Calculated properties

At the transition-state theory on r2SCAN+rVV10 level, the reaction Mo(PhEt)2 → Mo(PhEt)* + PhEt* (Mo(PhEt)2 = bis(ethylbenzene)molybdenum) on clean (110) surface of molybdenum (in-plane cell area 1.12 nm², pressure of the gas 10 Pa) (remark: this method missed its lab check on sticking probabilities; a higher saddle may lie on the way; a structure isn't fully relaxed; crowded by its periodic images; the adsorbed molecule has a nearly broken bond; the saddle may be that of another motion; with estimated vibrations) shows a log10 of the net rate per site in s⁻¹, ignoring competing reactions (150 °C) of 4.0, a log10 of the net rate per site in s⁻¹, ignoring competing reactions (250 °C) of 4.1, a log10 of the net rate per site in s⁻¹, ignoring competing reactions (350 °C) of 4.1 and a log10 of the net rate per site in s⁻¹, ignoring competing reactions (450 °C) of 4.0. At the LDA level, polar orthorhombic (Pca21) ZrO2 ((001) film at +3% biaxial strain, uniform polarization reversal with the polar and spacer layers swapping roles) (remark: the same calculation in r2SCAN+rVV10 missed its lab check; real films switch at far lower fields) shows an intrinsic coercive field from the path's steepest slope (forward) of 35.9 MV/cm and an intrinsic coercive field from the path's steepest slope (backward) of 32.5 MV/cm. According to r2SCAN with semicore states, an O atom (bonded to 1 In, 1 Ga and 1 Zn at 1.87 to 2.12 Å) in non-crystalline InGaZnO4 formed by cooling at 3 kelvin per picosecond (sample 5, generated by quenching, no defect introduced) (remark: such values missed their lab check; a learned potential made the glass) has a quadrupole coupling C_Q of ¹⁷O of 4.19 MHz. At the r2SCAN level, N on O's site next to interstitial Cu in alpha-quartz SiO2 (space group P3221) (charge 0, atom: Si with 3 O at 1.63 to 1.64 Å and 1 N at 1.66 Å, 1.7 Å from the defect) shows a Bader charge of Si (ground state) of 3.22 e and a change in the Bader charge of Si (from the perfect crystal) of -0.04 e. At the r2SCAN + Landauer transport level, the Σ3 (112)[1-10] symmetric tilt grain boundary in fcc Ir (remark: this method missed its lab check) shows a specific resistance of 0.578 fΩ m², a mean electron reflection probability of 53.6 % and a Landauer conductance per area of 0.9264 ×10¹⁵ S/m². According to HISS, interstitial molecular O2 in amorphous gallium zinc oxide (Ga:Zn = 1:5) (site: beside a void, form at q = 0: triplet O2, metal bonds: none on the first O, Zn at 2.46 Å on the second O) (remark: a learned potential made the glass; not checked against measurements, and a related check on crystals missed; one site in one model; includes a lasting rearrangement of the glass) has an effective correlation energy U of 0.65 eV. According to PBE0-D3(BJ), gaseous Si(NMe2)3(iPr-amd) (iPr-amd: N,N'-diisopropylacetamidinato) has a shortest Si-N distance (centre to ligand) of 1.716 Å, a longest Si-N distance (centre to ligand) of 3.902 Å, an intrinsic atomic orbital charge on the central Si of 1.47 e and a Bader charge on the central Si of 3.15 e. At the PBE0-D3(BJ)//ωB97X-D3(BJ) level, gaseous CuCl(CO) (name: carbonylchlorocopper) (remark: not checked against measurements) shows a vertical ionization energy of 10.07 eV, an adiabatic ionization energy of 9.97 eV, a vertical electron affinity of 0.55 eV, an adiabatic electron affinity of 0.79 eV and an anion vertical detachment energy of 1.23 eV. At the rev-vdW-DF2 level, NO adsorbed on the Si-terminated (112) surface of tetragonal MoSi2 (remark: this method missed its lab check; the surface itself rearranges) shows an adsorption energy (negative if bound) of -2.53 eV and a formation energy (against NH3(g), H2O(g) and H2(g)) of 1.68 eV. According to r2SCAN+rVV10, the band of the antisymmetric C-H stretch of CH3 bonded to N (the 3rd highest in wavenumber of 3 such; 4 modes per cell) at the reacting site after the step N-H* + HfCp(NMe2)3 → N-Hf(C5H5)(NMe2)2* + HNMe2 on β-Si3N4(0001) with 6.0 NH2 and 6.0 NH per nm² (1.5 nm² cell) (remark: the product may have lower forms) has a mean length of the stretching bonds of 1.102 Å and a Cartesian force constant between the bond's two atoms (along the bond) of 27.1 eV/Å². At the optB88-vdW//rev-vdW-DF2 level, CH2CHCH2 adsorbed on Al/Ni-terminated NiAl(110) (A = 0.94 nm²) (remark: not checked against measurements) shows a mean formation energy per adsorbate (1.1 per nm², against CH4(g) and H2(g)) of 2.88 eV, a mean formation energy per adsorbate (2.1 per nm², against CH4(g) and H2(g)) of 2.98 eV, a mean formation energy per adsorbate (3.2 per nm², against CH4(g) and H2(g)) of 3.02 eV, a mean formation energy per adsorbate (4.3 per nm², against CH4(g) and H2(g)) of 3.03 eV, a mean formation energy per adsorbate (5.3 per nm², against CH4(g) and H2(g)) of 3.28 eV and a mean formation energy per adsorbate (8.5 per nm², against CH4(g) and H2(g)) of 3.72 eV. According to r2SCAN on HSE06 geometries, Ge on Al's site next to a vacancy of O in alpha-Al2O3 (space group R-3c) (charge 0, spin 1/2, about C1 symmetry, nucleus: Al with 5 O at 1.85 to 1.97 Å, 2.91 Å from the atom with the most spin) has a net spin on the atom (in its Voronoi cell) of 0.209 electrons.